DFT results

Calculations on a neutral C vacancy (site 4 of 5) in HfNb3WC5 (R3m) (40-atom cell) with OFR2 yield an average DOS within approximately ±0.4 eV of the Fermi level of 0.334 states/eV per atom. With GGA-PBEsol, we obtain for Al substituting for Pt (6-fold site) in SrPt5 (P6/mmm) (1 in 30) an average DOS within approximately ±0.4 eV of the Fermi level of 0.669 states/eV per atom. With HSE06 hybrid DFT, we obtain for Hf4GeC2Bi (P-6m2) an average DOS within approximately ±0.4 eV of the Fermi level of 0.345 states/eV per atom. Calculations on a neutral Ni vacancy (V(Ni)) in NiFeSr2O6 (Fm-3m, no. 225) (40 atoms per supercell) with HSE06 hybrid DFT yield an average DOS within approximately ±0.4 eV of the Fermi level of 0.323 states/eV per atom, a total magnetic moment per cell of 16.34 μB and a largest single-site spin moment (m_max) of 3.306 μB. Calculations on neutral interstitial In (In(i)) in InZr6Hf (P4/mmm, no. 123) (32 atoms per supercell) with HSE12 yield an average DOS within approximately ±0.4 eV of the Fermi level of 0.767 states/eV per atom. With r2SCAN+rVV10, we obtain for neutral antisite Zn on the Sc sublattice (Zn(Sc)) in ZnNiRhSc (F-43m, no. 216) (32 atoms per supercell) an average DOS within approximately ±0.4 eV of the Fermi level of 0.370 states/eV per atom. Calculations on TiSc3N4 (Cmmm, no. 65) with HSE06 hybrid DFT yield an average DOS within approximately ±0.4 eV of the Fermi level of 0.158 states/eV per atom. Calculations on Mo incorporated on the Au sublattice (Mo(Au)) in fluorite-type purple gold (25% Mo substitution) with HSE06 hybrid DFT yield an average DOS within approximately ±0.4 eV of the Fermi level of 0.355 states/eV per atom.